Computed values

r²SCAN predicts that NaLiRu2O6 [C2] (remark: doubtful: the cell and its end members may not have kept one structure) has a LiRuO3–NaRuO3 mixing energy (C2/m endmembers as reference) of 20.87 meV atom⁻¹.